amorphous Al2O3, reaction Al-O + H2 → Al-H + H-O of one molecule with one Al-O bond, at one 1.72 Å bond picked for a low transition state, with the attacked Al bonded to 4 O, and the leaving O to 3 Al at angles of 127° and 148° to the bond, in the product; r2SCAN+rVV10 (remark: a learned potential made the glass; other bonds change too; the attacked bond doesn't fully break); net Bader charge of the aluminum atom under attack: 2.48 e; net Bader charge on the departing O: -1.49 e; Bader charge of the molecule's attacking hydrogen: -0.77 e; partial charge (Bader) on the transferred H: 0.63 e
HfAl$_{2}$O$_{5}$ with an amorphous structure, reaction Al-O + NH3 → Al-NH2 + H-O of one molecule with one Al-O bond, product structure, from one representative bond of length 1.85 Å between the attacked Al (bound to 5 O) and the departing O (bound to 3 Al, at 100° and 131° to the bond); r2SCAN+rVV10 (remark: a learned potential made the glass; other bonds change too); net Bader charge of the aluminum atom under attack: 2.49 e; net Bader charge on the departing O: -1.56 e; Bader charge on the N atom of the molecule: -1.60 e; partial charge (Bader) on the transferred H: 0.66 e